Simulation summary

1. Y₂AuAl₆Ge₄ in R3̄m, No. 166: r²SCAN shear modulus 50 GPa, elastic modulus 126 GPa
2. AgBiTe in C2/m, No. 12: r2SCAN+rVV10 shear modulus 8 GPa, elastic modulus 22 GPa
3. double perovskite tricalcium tungstate: r2SCAN+U shear modulus 70 GPa, elastic modulus 178 GPa
4. AuGeTe in Pbcn, No. 60: r2SCAN+D4 shear modulus 22 GPa, elastic modulus 57 GPa
5. Tb₃GeSe₂ in Immm, No. 71: r²SCAN shear modulus 52 GPa, elastic modulus 128 GPa
6. CaHf7O15 in P1: r²SCAN shear modulus 85 GPa, elastic modulus 221 GPa
7. Rh2Al in Pnma: r²SCAN shear modulus 98 GPa, elastic modulus 257 GPa
8. SrMg₆Zn₂ in P4/mmm, No. 123: r2SCAN+rVV10 shear modulus 17 GPa, elastic modulus 44 GPa
9. Ga₂BiTe in I4₁/amd, No. 141: r2SCAN+rVV10 shear modulus 26 GPa, elastic modulus 67 GPa
10. MoSi2-type Zr2Pd in I4/mmm: r²SCAN shear modulus 50 GPa, elastic modulus 134 GPa
11. Cu₃AsTe₄ in I4̄2m, No. 121: r2SCAN+rVV10 shear modulus 22 GPa, elastic modulus 59 GPa
12. MgHg₄In₂Te₈ in I4̄m2, No. 119: r2SCAN+rVV10 shear modulus 14 GPa, elastic modulus 36 GPa